Computed values

Task: estimate the r2SCAN+rVV10 result for C₅H₅CuN₆O (space group No. 14).
Answer: K0 26 GPa

Q: What does r2SCAN give for pyrochlore Nd₂Ru₂O₇?
A: The separation of the two highest valence bands in the VBM spin channel is 0.00 eV.

Q: What does r2SCAN give for YIr₃Cu₂ (space group No. 191)?
A: The total magnetic moment per atom is 0.00 Bohr magnetons per atom.

Task: estimate the r2SCAN+rVV10 result for CaYNi₂ (space group No. 160).
Answer: hyperbolic bandwidth 0.00 eV and average interband ε₂ between 800 and 2500 nm 31

Q: What does r2SCAN+rVV10 give for C₁₈H₁₄BrNO₂S (space group No. 2)?
A: The calculated minimum vertical gap between the valence and conduction bands is 3.21 eV.

Task: estimate the r2SCAN result for SrNiPdGa₅ (space group No. 44).
Answer: modulus of rigidity 43.6 GPa, Young modulus 110 GPa, Poisson ratio (ν) 0.26, density ρ 6.93 g/cc, incompressibility K 77.4 GPa and AU 0.19

Task: estimate the r2SCAN result for ZrTiCo2 (space group Fm-3m).
Answer: V/N 15.0 Å^3/atom

Task: estimate the r2SCAN + spin-orbit coupling result for Zr₂FeIr₃Si₄ (space group No. 115).
Answer: MAE density -5.29 MJ/m³ and E_MCA -5.1 meV per magnetic atom